First-principles data

Calculations on NaCe3GeS7 in P63 with DFT (r2SCAN) yield a field gradient Vzz (Na) of 0.41 ×10²¹ V/m², a field gradient's asymmetry (Na) of 0.00, a quadrupole coupling size (Na) of 1.02 MHz, a highest NQR line (Na) of 0.510 MHz, a field gradient Vzz (Ge) of -2.08 ×10²¹ V/m² and a field gradient's asymmetry (Ge) of 0.00.
With r2SCAN+rVV10, we obtain for Rb2PbThSe4 in P2/m a mean Bader charge (Rb) of 0.79 e, a mean Bader charge (Pb) of 0.97 e, a mean Bader charge (Th) of 2.24 e and a mean Bader charge (Se) of -1.20 e.
Calculations on SrIrCu2 in R-3m, no. 166 with DFT (r2SCAN) yield a field gradient Vzz (Sr) of -8.70 ×10²¹ V/m², a field gradient's asymmetry (Sr) of 0.00, a quadrupole coupling size (Sr) of 64.2 MHz, a highest NQR line (Sr) of 10.7 MHz, a field gradient Vzz (Cu) of 3.74 ×10²¹ V/m² and a field gradient's asymmetry (Cu) of 0.00.
Calculations on Sr2Au5Zn2 in P4/mmm, no. 123 with DFT (r2SCAN) yield a permittivity at 633 nm (ε1) of -9.3 and a permittivity at 633 nm (ε2) of 14.
Calculations on B8O in P2_1/m, no. 11 with DFT (r2SCAN) yield a mean electron mass of 1.60 m_e.
With r2SCAN+rVV10, we obtain for C10H12Cl2CuN4O2 in P-1 an electron density of states mass of 17 m_e, an effective density of conduction states at 300 K of 1.7e+21 per cm³, a distance to the next conduction band of its spin of 0.95 eV, a hole mass of 18 m_e, a hole density of states mass of 8.5 m_e and an effective density of valence states at 300 K of 6.3e+20 per cm³.
With DFT (r2SCAN), we obtain for Nb5GaB2 in I4/mcm a colour CIELAB (L*) of 77, a colour CIELAB (a*) of 1, a colour CIELAB (b*) of 3 and a colour CIELAB (C*) of 3.
Calculations on SrCo2P2N in I4/mmm, no. 139 with DFT (r2SCAN) yield a mean Bader charge (Sr) of 1.46 e, a mean Bader charge (Co) of 0.06 e, a mean Bader charge (P) of 0.26 e and a mean Bader charge (N) of -2.10 e.
Calculations on Hf2Pd9Au in P4/mmm, no. 123 with DFT (r2SCAN) yield a nearest neighbours (Hf–Pd) of 2.74 Å, a nearest neighbours (Pd–Pd) of 2.79 Å and a nearest neighbours (Pd–Au) of 2.81 Å.
With DFT (r2SCAN), we obtain for ScFeCo in Imma, no. 74 a magnetisation of 0.84 T and a spin polarisation at Fermi level of -32 %.
Calculations on Na2LiVCl6 in R3 with r2SCAN+U yield an energy of formation of -1.82 eV/atom.
With r2SCAN+U, we obtain for Li2CuW2O8 in P-1, no. 2 a net moment of 0.00 μB/atom.
With DFT (r2SCAN), we obtain for MgRhPuO6 in P-31c, no. 163 an electron mass (in the ab plane) of 3.9 m_e.
With r2SCAN+rVV10, we obtain for MnTaTe4 in P-3m1, no. 164 (remark: metallic, and in good metals electrons carry most of the heat) a bulk over shear modulus of 1.95, a longitudinal sound speed of 2.61 km/s, a transverse sound speed of 1.44 km/s, a mean sound speed of 1.60 km/s, a Debye temperature of 158 K and a minimum lattice thermal conductivity of 0.34 W/(m K).
With r2SCAN+U, we obtain for V6F13 in P-1, no. 2 a calculated least direct gap of 0.12 eV.
With DFT (r2SCAN), we obtain for BaSn5 in Immm, no. 71 a bulk modulus of 42 GPa.